Computed values

At the HISS + one-dimensional multiphonon theory with HSE06 coupling level, substitutional oxygen on the carbon site paired with substitutional nitrogen on the carbon site in 4H-CSi (space group P63mc) (one C(h) and one C(k) site, total magnetic moment 0 μB in charge state +1 and 1 μB in charge state 0, metastable configuration for charge +1) (remark: one charge is never the lowest (negative U); one vibration describes it poorly; from an extrapolated curve; other routes probably dominate; such values missed their lab check badly, and real capture can be far faster) shows an electron capture cross-section σn at 300 K via direct multiphonon emission, defect charge q = +1 before capture of 3.9e-15 cm². According to r2SCAN + one-dimensional multiphonon theory with HSE06 coupling, Pt on Al's site in wurtzite AlN (space group P63mc) (net spin 1 μB at charge +2 and 2 μB at charge +1) (remark: other routes probably dominate; such values missed their lab check badly, and real capture can be far faster) has a direct nonradiative multiphonon hole capture cross section at T = 300 K, initial charge state +1 of 5.1e-22 cm². At the r2SCAN + one-dimensional multiphonon theory with HSE06 coupling level, a fluorine interstitial paired with substitutional iron on the gallium site in GaN (spin-polarized, total moment 4 μB at charge state 0 and 5 μB at charge state -1) (remark: the same atoms are lower as another defect; other routes probably dominate; such values missed their lab check badly, and real capture can be far faster) shows an electron capture cross-section σn at 300 K via direct multiphonon emission, defect charge q = 0 before capture of 2.6e-17 cm². At the DD-r2SCAN + one-dimensional multiphonon theory with HSE06 coupling level, substitutional tin on the aluminum site in α-Al2O3 (space group R-3c) (spin-polarized, total moment 1 μB at charge state 0 and 0 μB at charge state -1) (remark: one charge is never the lowest (negative U); such values missed their lab check badly, and real capture can be far faster) shows an electron capture cross-section σn at 300 K via direct multiphonon emission, defect charge q = 0 before capture of 3.8e-17 cm². At the HISS + one-dimensional multiphonon theory with HSE06 coupling level, substitutional fluorine on the arsenic site in AsGa (spin-polarized, total moment 1 μB at charge state +1 and 0 μB at charge state 0) (remark: one charge is never the lowest (negative U); it has rearranged away from the named sites; one vibration describes it poorly; other routes probably dominate; such values missed their lab check badly, and real capture can be far faster) shows an electron capture cross-section σn at 300 K via direct multiphonon emission, defect charge q = +1 before capture of 9e-16 cm².